{"formula": "GaTe (gallium(II) telluride)", "case": "freestanding sheet, uniaxial strain εyy = +4%, y in-plane and ⊥ shortest lattice vector", "xc": "HSE06@PBE", "theoretical lowest direct bandgap [eV]": 2.331}
{"formula": "Ta2Nb2MoC5", "sg": "R-3m", "xc": "r²SCAN", "theoretical E_gap [eV]": 0.00}
{"formula": "TiMoCN", "sg": "R3m", "xc": "GGA-PBE", "ΔHf [eV per atom]": -0.75}
{"formula": "La2Sc3N5", "sg": "Immm", "xc": "PET-OMAD-S (machine-learned potential)", "modulus of rigidity (Hill average) [GPa]": 83.19, "polycrystalline Young's modulus (Hill) [GPa]": 208.9}
{"formula": "Cu4NBr", "sg": "P-43m", "xc": "GGA-PBEsol", "theoretical E_gap [eV]": 0.81}
{"formula": "ZrSi3O8", "sg": "P-4m2", "xc": "HSE06@PBE", "theoretical lowest direct bandgap [eV]": 6.436}
{"formula": "Y3Ge6N11", "sg": "P4bm", "case": "(001) in-plane biaxial strain of +0.5%", "xc": "PET-OMAD-S+D3(BJ) (machine-learned potential)", "V/N [Å³/atom]": 12.9}
{"formula": "AlGa2Sb3", "sg": "Imm2", "case": "external pressure of 8 GPa", "xc": "GGA-PBEsol", "B0 [GPa]": 87}